Relaxed structures from a DFT study of Ca on Ga's site next to Mn on Ga's site in GaN (P63mc)

They can include metastable forms and reference structures, such as a clean host or a free molecule. Learned potentials proposed many of the starting structures, and made any amorphous part.

A periodic cell (CaGa76MnN78, charge -2, net moment 5 μB), relaxed in HSE06:
156
Lattice="11.1438 -2.7574 5.1846 -1.592 -8.2721 10.3692 6.3679 -5.5148 -10.3692" pbc="T T T"
N 7.965 -6.423 -8.367
Ga 6.329 -7.367 -7.788
N 6.137 -7.478 -5.91
N 9.785 -7.482 -5.909
N 12.801 -7.352 -5.819
N 4.769 -4.599 -5.836
Ga 6.323 -9.209 -5.189
Ga 4.728 -6.452 -5.193
Ga 11.192 -6.453 -5.189
Ca 7.962 -6.402 -5.214
N 15.9 -9.181 -3.261
N 6.257 -3.608 -3.282
N 6.343 -9.218 -3.231
N 9.57 -9.222 -3.228
N 12.735 -9.19 -3.236
N 4.762 -6.438 -3.23
N 11.153 -6.439 -3.226
N 3.157 -3.675 -3.229
N 7.958 -6.539 -3.013
Ga 4.767 -10.12 -2.597
Ga 7.955 -10.094 -2.603
Ga 11.15 -10.121 -2.595
Ga 14.323 -10.106 -2.592
Ga 6.364 -7.37 -2.557
Ga 9.551 -7.371 -2.556
Ga 12.736 -7.35 -2.592
Ga 15.923 -7.355 -2.597
Ga 4.777 -4.589 -2.608
Mn 7.959 -4.575 -2.569
N 6.376 -12.867 -0.634
N 4.769 -10.112 -0.643
N 7.954 -10.102 -0.644
N 11.13 -10.121 -0.638
N 14.264 -10.115 -0.641
N 6.335 -7.374 -0.592
N 9.58 -7.371 -0.589
N 12.735 -7.351 -0.635
N 3.178 -7.35 -0.637
N 4.775 -4.598 -0.642
N 11.146 -4.596 -0.635
N 3.181 -1.835 -0.633
N 7.954 -4.589 -0.487
Ga 11.146 -11.953 -0.002
Ga 14.32 -11.952 -0.007
Ga 4.778 -11.945 -0.01
Ga 7.97 -11.937 -0.014
Ga 3.185 -9.185 -0.001
Ga 6.359 -9.198 0.01
Ga 9.549 -9.197 0.01
Ga 12.706 -9.189 0.002
Ga 4.771 -6.43 0.01
Ga 7.955 -6.438 -0.028
Ga 11.147 -6.428 0.011
Ga 14.332 -6.437 0.002
Ga 3.189 -3.684 -0.012
Ga 6.368 -3.679 0.015
Ga 9.544 -3.69 0.017
Ga 1.6 -0.912 0.036
N 9.573 -14.694 1.925
N 4.757 -11.932 1.927
N 7.985 -11.931 1.923
N 3.186 -9.181 1.95
N 3.183 -3.696 1.93
N 11.15 -11.948 1.951
N 14.321 -11.949 1.951
N 6.368 -9.201 1.96
N 9.56 -9.193 1.96
N 12.725 -9.192 1.957
N 7.956 -6.452 1.962
N 1.592 -6.43 1.958
N 4.772 -6.435 1.965
N 11.142 -6.425 1.967
N 6.35 -3.667 1.98
N 9.565 -3.675 1.982
Ga 9.553 -12.869 2.586
Ga 12.736 -12.871 2.59
Ga 6.372 -12.803 2.582
Ga 4.772 -10.103 2.596
Ga 7.967 -10.105 2.598
Ga 11.142 -10.114 2.6
Ga 14.325 -10.107 2.591
Ga 6.369 -7.358 2.592
Ga 9.548 -7.351 2.588
Ga 12.727 -7.353 2.591
Ga 3.181 -7.347 2.598
Ga 1.591 -4.587 2.593
Ga 4.771 -4.597 2.607
Ga 7.955 -4.605 2.566
Ga 11.151 -4.59 2.607
Ga 3.229 -1.859 2.582
Ga 6.37 -1.834 2.601
N 14.343 -15.621 4.54
N 9.564 -12.871 4.532
N 12.743 -12.863 4.544
N 6.371 -12.561 4.453
N 4.743 -10.035 4.535
N 7.998 -10.04 4.535
N 6.379 -7.356 4.548
N 12.737 -7.356 4.541
N 9.567 -7.333 4.542
N 1.588 -4.584 4.548
N 7.967 -4.6 4.532
N 1.59 -10.108 4.551
N 11.15 -10.109 4.552
N 3.17 -7.333 4.551
N 4.807 -4.643 4.553
N 11.16 -4.585 4.56
Ga 12.765 -14.7 5.191
Ga 11.143 -11.952 5.189
Ga 4.757 -11.88 5.174
Ga 7.984 -11.881 5.177
Ga 3.165 -9.165 5.195
Ga 6.374 -9.193 5.178
Ga 9.571 -9.162 5.193
Ga 12.737 -9.19 5.189
Ga 4.788 -6.455 5.187
Ga 1.582 -6.417 5.186
Ga 7.966 -6.431 5.178
Ga 11.154 -6.429 5.178
Ga 3.225 -3.699 5.183
Ga 6.377 -3.679 5.173
Ga 9.548 -3.674 5.167
N 12.741 -14.7 7.143
N 8.072 -11.885 7.09
N 11.172 -11.948 7.141
N 3.164 -9.163 7.146
N 6.372 -9.193 7.135
N 9.569 -9.166 7.143
N 1.584 -6.426 7.14
N 4.785 -6.446 7.141
N 7.963 -6.43 7.137
N 11.148 -6.443 7.117
Ga 9.552 -12.862 7.766
Ga 12.746 -12.865 7.781
Ga 1.59 -10.11 7.778
Ga 4.764 -10.112 7.764
Ga 7.975 -10.116 7.769
Ga 11.143 -10.111 7.775
Ga 0.001 -7.353 7.779
Ga 6.375 -7.364 7.774
Ga 3.179 -7.338 7.773
Ga 9.558 -7.344 7.784
N 4.772 -10.11 9.725
N 7.955 -10.125 9.733
N 11.143 -10.113 9.733
N 6.362 -7.364 9.729
N 9.518 -7.399 9.733
N 3.186 -7.347 9.721
Ga 11.139 -11.952 10.368
Ga 3.192 -9.187 10.354
Ga 6.366 -9.205 10.361
Ga 9.537 -9.216 10.37
N 11.144 -11.945 12.325
N 6.372 -9.193 12.318
N 9.548 -9.203 12.326
Ga 7.958 -10.114 12.962

A periodic cell (CaGa76MnN78, charge -1, net moment 4 μB), relaxed in HSE06:
156
Lattice="11.1438 -2.7574 5.1846 -1.592 -8.2721 10.3692 6.3679 -5.5148 -10.3692" pbc="T T T"
N 7.962 -6.435 -8.432
Ga 6.365 -7.342 -7.792
N 9.535 -7.355 -5.829
N 12.676 -7.357 -5.826
N 6.365 -7.343 -5.835
N 4.756 -4.607 -5.793
Ga 6.379 -9.18 -5.198
Ga 9.554 -9.189 -5.184
Ga 4.772 -6.439 -5.177
Ga 7.955 -6.438 -5.176
Ga 11.117 -6.431 -5.187
N 6.39 -9.171 -3.258
N 9.569 -9.171 -3.231
N 12.738 -9.188 -3.235
N 15.913 -9.192 -3.237
N 4.777 -6.444 -3.225
N 7.964 -6.431 -3.226
N 11.142 -6.426 -3.232
N 3.187 -3.693 -3.224
N 6.368 -3.678 -3.241
Ga 4.775 -10.06 -2.617
Ga 7.971 -10.083 -2.59
Ga 11.149 -10.107 -2.595
Ga 14.329 -10.109 -2.599
Ga 6.373 -7.35 -2.585
Ga 15.918 -7.352 -2.568
Ga 9.557 -7.342 -2.588
Ga 12.735 -7.349 -2.596
Ga 4.783 -4.604 -2.597
Ga 7.96 -4.59 -2.601
N 4.778 -9.861 -0.726
N 7.968 -10.11 -0.634
N 11.153 -10.106 -0.639
N 14.327 -10.106 -0.646
N 9.559 -7.351 -0.635
N 3.155 -7.304 -0.634
N 6.402 -7.31 -0.637
N 12.734 -7.349 -0.639
N 4.795 -4.613 -0.641
N 7.97 -4.585 -0.648
N 11.146 -4.601 -0.646
N 3.235 -1.909 -0.636
Ca 4.834 -11.985 -0.093
Ga 8.052 -11.969 -0.023
Ga 11.192 -11.943 0.007
Ga 14.338 -11.942 -0.009
Ga 3.184 -9.151 -0.011
Ga 9.557 -9.19 0.001
Ga 12.74 -9.185 0
Ga 6.373 -9.148 -0.01
Ga 4.782 -6.444 -0.005
Ga 7.977 -6.414 0.002
Ga 11.146 -6.435 0.005
Ga 14.324 -6.436 0.01
Ga 3.203 -3.717 0.002
Ga 6.376 -3.68 -0.005
Ga 1.652 -0.986 -0.025
N 9.544 -14.707 1.947
N 7.962 -11.956 1.94
N 14.307 -11.925 1.929
N 9.543 -3.701 1.927
N 11.149 -11.945 1.959
N 3.182 -9.187 1.955
N 6.366 -9.192 1.954
N 9.548 -9.2 1.955
N 12.73 -9.186 1.952
N 11.131 -6.454 1.957
N 1.585 -6.432 1.963
N 4.775 -6.439 1.954
N 7.958 -6.439 1.955
N 3.187 -3.686 1.955
N 6.365 -3.679 1.951
N 4.779 -11.953 2.154
Ga 6.371 -12.871 2.624
Ga 9.556 -12.87 2.587
Ga 12.743 -12.87 2.59
Ga 4.773 -10.114 2.619
Ga 7.952 -10.119 2.583
Ga 11.144 -10.11 2.594
Ga 14.321 -10.105 2.6
Ga 3.181 -7.355 2.593
Ga 6.367 -7.36 2.591
Ga 9.544 -7.364 2.594
Ga 12.731 -7.353 2.596
Ga 1.592 -4.593 2.591
Ga 4.778 -4.602 2.593
Ga 7.955 -4.601 2.594
Ga 11.122 -4.613 2.595
Ga 3.181 -1.842 2.585
Ga 6.358 -1.838 2.592
N 14.108 -15.749 4.454
N 9.552 -12.864 4.544
N 12.737 -12.868 4.547
N 1.593 -10.112 4.548
N 7.956 -10.114 4.544
N 11.138 -10.111 4.549
N 3.181 -7.35 4.548
N 6.36 -7.368 4.545
N 9.549 -7.362 4.549
N 1.597 -4.588 4.538
N 4.769 -4.602 4.545
N 7.926 -4.645 4.544
N 6.388 -12.877 4.58
N 4.769 -10.093 4.58
N 12.726 -7.346 4.551
N 11.139 -4.595 4.55
Ga 12.695 -14.727 5.17
Ga 4.772 -11.951 5.159
Ga 11.149 -11.951 5.183
Ga 7.966 -11.947 5.193
Ga 3.176 -9.185 5.197
Ga 6.365 -9.197 5.192
Ga 9.548 -9.198 5.186
Ga 12.717 -9.177 5.192
Ga 7.948 -6.458 5.185
Ga 1.601 -6.418 5.189
Ga 4.776 -6.438 5.184
Ga 11.136 -6.431 5.185
Ga 6.361 -3.679 5.176
Ga 9.505 -3.699 5.17
N 12.73 -14.707 7.137
N 7.967 -11.943 7.145
N 11.146 -11.944 7.141
N 3.175 -9.186 7.149
N 6.372 -9.193 7.144
N 9.555 -9.192 7.142
N 1.658 -6.375 7.138
N 4.796 -6.43 7.134
N 7.967 -6.438 7.138
N 11.145 -6.431 7.138
Mn 0.069 -7.39 7.726
Ga 9.557 -12.865 7.775
Ga 12.741 -12.871 7.772
Ga 1.593 -10.129 7.788
Ga 4.773 -10.115 7.768
Ga 7.964 -10.107 7.783
Ga 11.143 -10.111 7.792
Ga 6.377 -7.353 7.774
Ga 9.557 -7.352 7.777
Ga 3.204 -7.344 7.786
N 0.326 -7.539 9.564
N 4.788 -10.121 9.72
N 7.967 -10.108 9.731
N 3.277 -7.361 9.732
N 6.396 -7.353 9.72
N 9.564 -7.347 9.728
N 11.144 -10.109 9.755
Ga 11.141 -11.963 10.374
Ga 7.966 -11.949 10.357
Ga 3.201 -9.201 10.36
Ga 6.368 -9.189 10.356
Ga 9.543 -9.179 10.393
N 11.125 -12.033 12.322
N 6.334 -9.181 12.295
N 9.513 -9.167 12.336
Ga 7.914 -10.129 12.934

A periodic cell (CaGa76MnN78, charge +1, net moment 2 μB), relaxed in HSE06:
156
Lattice="11.1438 -2.7574 5.1846 -1.592 -8.2721 10.3692 6.3679 -5.5148 -10.3692" pbc="T T T"
N 7.961 -6.437 -8.411
Ga 6.365 -7.342 -7.788
N 9.534 -7.358 -5.824
N 12.675 -7.357 -5.827
N 6.359 -7.349 -5.818
N 4.754 -4.603 -5.788
Ga 6.365 -9.185 -5.247
Ga 4.769 -6.428 -5.182
Ga 7.958 -6.437 -5.181
Ga 11.114 -6.434 -5.183
N 6.286 -9.215 -3.231
N 9.528 -9.189 -3.232
N 12.726 -9.19 -3.233
N 15.911 -9.194 -3.227
N 4.773 -6.427 -3.226
N 7.951 -6.448 -3.226
N 11.132 -6.435 -3.23
N 3.175 -3.671 -3.228
N 6.368 -3.675 -3.24
Ga 7.978 -10.139 -2.586
Ga 11.14 -10.112 -2.599
Ga 14.322 -10.107 -2.603
Mn 4.778 -10.048 -2.642
Ga 9.549 -7.352 -2.586
Ga 12.728 -7.352 -2.592
Ga 15.917 -7.355 -2.56
Ga 6.356 -7.307 -2.578
Ga 4.777 -4.573 -2.598
Ga 7.958 -4.589 -2.603
N 4.779 -9.783 -0.945
N 6.583 -12.987 -0.708
N 7.962 -10.118 -0.646
N 11.147 -10.107 -0.643
N 14.325 -10.111 -0.635
N 9.555 -7.353 -0.636
N 12.733 -7.351 -0.638
N 3.163 -7.299 -0.642
N 6.391 -7.303 -0.643
N 4.788 -4.597 -0.644
N 7.971 -4.579 -0.648
N 11.149 -4.598 -0.647
N 3.212 -1.879 -0.637
Ca 4.778 -11.897 -0.057
Ga 14.345 -11.945 -0.06
Ga 8.017 -11.983 0.005
Ga 11.174 -11.941 0.001
Ga 9.565 -9.188 0.001
Ga 12.733 -9.184 -0.008
Ga 6.443 -9.111 -0.02
Ga 4.781 -6.414 0.005
Ga 7.987 -6.401 0.004
Ga 11.147 -6.431 0.001
Ga 14.321 -6.429 0.005
Ga 3.195 -3.692 0.001
Ga 6.375 -3.672 -0.003
Ga 1.628 -0.949 -0.002
N 9.547 -14.703 1.948
N 3.202 -9.199 1.914
N 6.356 -9.2 1.915
N 12.739 -9.198 1.95
N 9.56 -3.676 1.931
N 7.975 -11.953 1.957
N 14.416 -11.971 1.956
N 11.176 -11.944 1.957
N 9.552 -9.194 1.952
N 1.589 -6.435 1.961
N 4.779 -6.436 1.95
N 7.963 -6.435 1.951
N 11.142 -6.432 1.955
N 3.188 -3.682 1.956
N 6.372 -3.677 1.951
N 4.779 -11.95 2.168
Ga 6.374 -12.872 2.628
Ga 9.561 -12.871 2.595
Ga 12.724 -12.897 2.603
Ga 4.778 -10.117 2.64
Ga 7.958 -10.119 2.585
Ga 11.144 -10.107 2.597
Ga 14.334 -10.061 2.606
Ga 3.189 -7.355 2.582
Ga 6.369 -7.355 2.586
Ga 9.553 -7.353 2.594
Ga 12.732 -7.345 2.595
Ga 1.595 -4.591 2.584
Ga 4.779 -4.596 2.594
Ga 7.959 -4.597 2.598
Ga 11.144 -4.591 2.596
Ga 3.18 -1.839 2.589
Ga 6.347 -1.843 2.594
N 14.117 -15.744 4.477
N 9.555 -12.866 4.548
N 12.74 -12.875 4.542
N 1.598 -10.106 4.535
N 7.952 -10.11 4.54
N 11.141 -10.111 4.548
N 3.183 -7.357 4.532
N 6.361 -7.371 4.537
N 9.552 -7.359 4.548
N 12.73 -7.343 4.547
N 1.586 -4.59 4.547
N 4.765 -4.604 4.546
N 7.929 -4.639 4.545
N 11.142 -4.589 4.548
N 6.387 -12.878 4.585
N 4.773 -10.087 4.584
Ga 12.68 -14.742 5.188
Ga 4.775 -11.95 5.16
Ga 7.964 -11.945 5.193
Ga 11.134 -11.947 5.188
Ga 14.259 -11.867 5.163
Ga 3.178 -9.186 5.197
Ga 6.369 -9.193 5.201
Ga 9.544 -9.195 5.178
Ga 12.707 -9.162 5.193
Ga 7.947 -6.455 5.179
Ga 1.604 -6.432 5.165
Ga 4.776 -6.441 5.175
Ga 11.139 -6.423 5.18
Ga 3.184 -3.675 5.177
Ga 6.358 -3.683 5.177
Ga 9.513 -3.706 5.18
N 12.727 -14.711 7.14
N 7.966 -11.944 7.148
N 11.15 -11.947 7.14
N 3.176 -9.187 7.147
N 9.553 -9.196 7.136
N 1.617 -6.424 7.11
N 4.783 -6.433 7.131
N 7.959 -6.436 7.138
N 11.146 -6.431 7.138
N 6.374 -9.191 7.155
Ga 9.554 -7.355 7.745
Ga 9.555 -12.871 7.774
Ga 12.743 -12.877 7.766
Ga 1.589 -10.11 7.787
Ga 4.774 -10.113 7.77
Ga 7.966 -10.108 7.785
Ga 11.141 -10.111 7.779
Ga 0.09 -7.384 7.789
Ga 3.205 -7.356 7.783
Ga 6.371 -7.351 7.772
N 4.785 -10.112 9.723
N 11.137 -10.101 9.749
N 3.25 -7.353 9.731
N 9.559 -7.353 9.712
N 6.392 -7.347 9.734
N 7.977 -10.096 9.754
Ga 11.146 -11.956 10.354
Ga 7.972 -11.948 10.356
Ga 3.191 -9.196 10.361
Ga 6.362 -9.189 10.353
Ga 9.558 -9.172 10.357
N 11.135 -11.947 12.298
N 6.346 -9.181 12.297
N 9.554 -9.052 12.421
Ga 7.873 -10.142 12.975

A periodic cell (CaGa76MnN78, charge +1, net moment 2 μB), relaxed in HSE06:
156
Lattice="11.1438 -2.7574 5.1846 -1.592 -8.2721 10.3692 6.3679 -5.5148 -10.3692" pbc="T T T"
N 7.962 -6.414 -8.454
Ga 6.36 -7.336 -7.79
N 9.53 -7.359 -5.833
N 12.679 -7.355 -5.825
N 6.366 -7.344 -5.836
N 4.754 -4.607 -5.785
Ga 6.376 -9.175 -5.203
Ga 4.769 -6.439 -5.177
Ga 7.955 -6.438 -5.174
Ga 11.114 -6.432 -5.189
N 6.387 -9.176 -3.259
N 9.542 -9.213 -3.235
N 12.729 -9.195 -3.234
N 15.909 -9.191 -3.23
N 4.773 -6.442 -3.224
N 7.964 -6.437 -3.226
N 11.132 -6.439 -3.232
N 3.173 -3.665 -3.225
N 6.368 -3.683 -3.239
Ga 7.944 -10.081 -2.586
Ga 11.146 -10.112 -2.592
Ga 14.322 -10.11 -2.593
Ga 4.792 -10.016 -2.578
Ga 9.548 -7.357 -2.59
Ga 12.73 -7.355 -2.596
Ga 15.911 -7.351 -2.558
Ga 6.372 -7.336 -2.583
Ga 4.781 -4.599 -2.598
Ga 7.961 -4.595 -2.601
N 4.777 -9.867 -0.706
N 7.957 -10.108 -0.646
N 11.146 -10.11 -0.64
N 14.325 -10.114 -0.64
N 9.558 -7.35 -0.637
N 12.733 -7.353 -0.639
N 3.158 -7.305 -0.636
N 6.399 -7.305 -0.638
N 4.789 -4.598 -0.644
N 7.973 -4.582 -0.647
N 11.156 -4.595 -0.634
N 3.223 -1.877 -0.643
Ca 4.822 -11.976 -0.056
Ga 8.071 -11.928 -0.021
Ga 11.185 -11.94 0.008
Ga 14.33 -11.946 -0.011
Ga 9.563 -9.182 0.002
Ga 12.739 -9.189 -0.001
Ga 3.174 -9.144 -0.002
Ga 6.367 -9.131 0.006
Ga 4.779 -6.433 -0.005
Ga 7.976 -6.411 0.002
Ga 11.15 -6.436 -0.004
Ga 14.32 -6.439 0.004
Ga 3.199 -3.71 0.003
Ga 6.377 -3.679 -0.003
Ga 1.629 -1.019 -0.021
N 9.554 -14.704 1.948
N 7.95 -11.957 1.915
N 14.323 -11.956 1.933
N 9.551 -3.697 1.929
N 11.148 -11.948 1.956
N 3.183 -9.186 1.96
N 6.368 -9.188 1.957
N 9.553 -9.19 1.952
N 12.733 -9.187 1.953
N 1.589 -6.427 1.958
N 4.778 -6.433 1.953
N 7.964 -6.436 1.953
N 11.155 -6.414 1.954
N 3.184 -3.675 1.953
N 6.371 -3.674 1.951
N 4.774 -11.95 2.169
Ga 6.364 -12.861 2.64
Ga 9.553 -12.868 2.589
Ga 12.74 -12.87 2.601
Ga 4.774 -10.108 2.626
Ga 7.953 -10.108 2.584
Ga 11.144 -10.109 2.596
Ga 14.322 -10.108 2.6
Ga 3.187 -7.352 2.583
Ga 6.369 -7.353 2.594
Ga 9.551 -7.35 2.592
Ga 12.734 -7.353 2.599
Ga 1.592 -4.589 2.584
Ga 4.779 -4.596 2.59
Ga 7.948 -4.608 2.598
Ga 11.11 -4.595 2.601
Ga 3.185 -1.835 2.585
Ga 6.367 -1.839 2.598
N 14.115 -15.742 4.477
N 9.546 -12.864 4.541
N 7.957 -10.116 4.539
N 11.138 -10.108 4.549
N 6.359 -7.366 4.549
N 9.55 -7.354 4.545
N 12.726 -7.337 4.55
N 1.592 -4.6 4.546
N 4.768 -4.601 4.543
N 7.927 -4.642 4.545
N 11.137 -4.583 4.541
N 6.391 -12.878 4.584
N 12.736 -12.867 4.551
N 1.595 -10.11 4.552
N 4.775 -10.094 4.584
N 3.18 -7.353 4.55
Ga 1.591 -6.438 5.122
Ga 12.686 -14.72 5.183
Ga 4.773 -11.953 5.161
Ga 11.143 -11.951 5.178
Ga 7.967 -11.945 5.2
Ga 3.188 -9.191 5.187
Ga 6.37 -9.197 5.193
Ga 9.546 -9.194 5.177
Ga 12.72 -9.174 5.185
Ga 7.946 -6.456 5.188
Ga 4.778 -6.435 5.175
Ga 11.132 -6.437 5.188
Ga 3.186 -3.678 5.175
Ga 6.358 -3.678 5.178
Ga 9.492 -3.699 5.188
N 12.726 -14.709 7.143
N 11.143 -11.952 7.138
N 3.192 -9.196 7.143
N 6.378 -9.194 7.15
N 9.551 -9.186 7.135
N 1.531 -6.495 7.137
N 4.764 -6.435 7.132
N 7.958 -6.438 7.144
N 11.141 -6.425 7.142
N 7.967 -11.941 7.154
Ga 11.141 -10.11 7.746
Mn 0.054 -7.382 7.727
Ga 9.553 -12.874 7.77
Ga 12.742 -12.872 7.766
Ga 1.638 -10.125 7.791
Ga 4.794 -10.127 7.769
Ga 7.971 -10.106 7.785
Ga 3.221 -7.385 7.788
Ga 6.37 -7.355 7.773
Ga 9.552 -7.352 7.778
N 0.287 -7.514 9.423
N 4.791 -10.115 9.723
N 11.145 -10.109 9.713
N 3.244 -7.362 9.724
N 6.382 -7.354 9.72
N 9.562 -7.362 9.749
N 7.983 -10.101 9.754
Ga 11.153 -11.945 10.308
Ga 7.965 -11.951 10.354
Ga 3.21 -9.203 10.373
Ga 6.372 -9.186 10.358
Ga 9.573 -9.194 10.358
N 11.166 -11.861 12.324
N 6.372 -9.183 12.3
N 9.672 -9.257 12.422
Ga 7.89 -10.167 12.975

A periodic cell (CaGa76MnN78, net moment 3 μB), relaxed in HSE06:
156
Lattice="11.1438 -2.7574 5.1846 -1.592 -8.2721 10.3692 6.3679 -5.5148 -10.3692" pbc="T T T"
N 7.961 -6.421 -8.457
Ga 6.364 -7.339 -7.795
N 9.533 -7.352 -5.838
N 12.68 -7.355 -5.828
N 6.367 -7.341 -5.839
N 4.755 -4.608 -5.789
Ga 6.381 -9.174 -5.2
Ga 4.772 -6.44 -5.178
Ga 7.956 -6.436 -5.177
Ga 11.117 -6.429 -5.192
N 6.393 -9.164 -3.259
N 9.565 -9.175 -3.237
N 12.736 -9.191 -3.235
N 15.911 -9.192 -3.233
N 4.775 -6.442 -3.225
N 7.965 -6.428 -3.228
N 11.141 -6.428 -3.236
N 3.178 -3.684 -3.225
N 6.365 -3.677 -3.24
Ga 7.969 -10.069 -2.596
Ga 11.148 -10.105 -2.596
Ga 14.326 -10.111 -2.595
Ga 4.799 -10.036 -2.592
Ga 12.733 -7.351 -2.597
Ga 15.914 -7.352 -2.563
Ga 6.375 -7.337 -2.584
Ga 9.556 -7.342 -2.591
Ga 4.78 -4.601 -2.598
Ga 7.959 -4.588 -2.601
N 4.78 -9.868 -0.711
N 7.962 -10.1 -0.644
N 11.149 -10.108 -0.641
N 14.327 -10.113 -0.642
N 12.733 -7.354 -0.64
N 3.158 -7.307 -0.635
N 6.399 -7.304 -0.637
N 9.557 -7.35 -0.638
N 4.79 -4.604 -0.643
N 7.97 -4.582 -0.648
N 11.149 -4.602 -0.642
N 3.226 -1.891 -0.642
Ca 4.835 -11.983 -0.07
Ga 8.054 -11.938 -0.04
Ga 11.184 -11.942 0.004
Ga 14.334 -11.947 -0.009
Ga 9.56 -9.184 0.001
Ga 12.74 -9.19 -0.001
Ga 3.18 -9.149 -0.004
Ga 6.371 -9.135 -0.001
Ga 4.78 -6.437 -0.005
Ga 7.976 -6.412 0.002
Ga 11.146 -6.44 0.001
Ga 14.321 -6.44 0.008
Ga 3.199 -3.712 0
Ga 6.375 -3.679 -0.004
Ga 9.558 -3.682 -0.011
Ga 1.628 -1.008 -0.04
N 9.554 -14.706 1.943
N 7.95 -11.96 1.914
N 14.324 -11.952 1.933
N 9.545 -3.708 1.93
N 11.151 -11.951 1.956
N 3.182 -9.185 1.959
N 6.366 -9.19 1.956
N 9.549 -9.203 1.953
N 12.734 -9.195 1.952
N 11.135 -6.455 1.954
N 1.587 -6.429 1.961
N 4.775 -6.435 1.954
N 7.959 -6.441 1.955
N 3.185 -3.679 1.951
N 6.368 -3.677 1.951
N 4.775 -11.95 2.162
Ga 6.366 -12.866 2.631
Ga 9.552 -12.868 2.582
Ga 12.745 -12.873 2.597
Ga 4.772 -10.11 2.624
Ga 7.95 -10.118 2.581
Ga 11.144 -10.114 2.594
Ga 14.325 -10.112 2.6
Ga 3.183 -7.352 2.59
Ga 6.366 -7.357 2.594
Ga 9.543 -7.367 2.594
Ga 12.731 -7.36 2.597
Ga 1.593 -4.59 2.587
Ga 4.777 -4.597 2.591
Ga 7.95 -4.608 2.596
Ga 11.115 -4.624 2.593
Ga 3.183 -1.835 2.577
Ga 6.368 -1.839 2.593
N 14.118 -15.746 4.471
N 9.548 -12.862 4.538
N 12.737 -12.868 4.549
N 7.955 -10.116 4.54
N 11.138 -10.111 4.549
N 6.359 -7.367 4.549
N 9.546 -7.364 4.549
N 1.596 -4.588 4.538
N 4.769 -4.6 4.543
N 7.924 -4.645 4.545
N 11.129 -4.599 4.544
N 6.389 -12.876 4.579
N 1.593 -10.114 4.551
N 4.77 -10.092 4.584
N 3.181 -7.349 4.55
N 12.725 -7.344 4.55
Ga 12.693 -14.724 5.177
Ga 4.771 -11.951 5.16
Ga 11.146 -11.952 5.181
Ga 7.966 -11.946 5.197
Ga 3.179 -9.187 5.193
Ga 6.367 -9.197 5.194
Ga 9.546 -9.2 5.184
Ga 12.719 -9.178 5.189
Ga 7.947 -6.459 5.189
Ga 1.603 -6.418 5.165
Ga 4.777 -6.434 5.18
Ga 11.131 -6.44 5.188
Ga 3.188 -3.67 5.177
Ga 6.36 -3.678 5.177
Ga 9.497 -3.704 5.18
N 12.729 -14.707 7.14
N 11.145 -11.947 7.14
N 3.173 -9.185 7.147
N 6.374 -9.193 7.15
N 9.555 -9.191 7.143
N 1.602 -6.388 7.137
N 4.78 -6.43 7.133
N 7.963 -6.44 7.144
N 11.141 -6.43 7.141
N 7.967 -11.939 7.15
Mn 0.06 -7.386 7.715
Ga 9.556 -12.868 7.773
Ga 12.741 -12.872 7.771
Ga 1.6 -10.128 7.784
Ga 4.776 -10.116 7.768
Ga 7.967 -10.106 7.788
Ga 11.146 -10.112 7.776
Ga 3.201 -7.351 7.779
Ga 6.371 -7.353 7.774
Ga 9.555 -7.354 7.781
N 0.308 -7.535 9.459
N 4.789 -10.115 9.722
N 11.153 -10.115 9.745
N 3.253 -7.359 9.725
N 6.387 -7.354 9.722
N 9.565 -7.36 9.746
N 7.982 -10.103 9.752
Ga 11.144 -11.965 10.355
Ga 3.203 -9.2 10.362
Ga 6.372 -9.188 10.358
Ga 9.572 -9.193 10.377
N 11.115 -11.985 12.329
N 6.369 -9.186 12.3
N 9.627 -9.224 12.402
Ga 7.912 -10.162 12.961
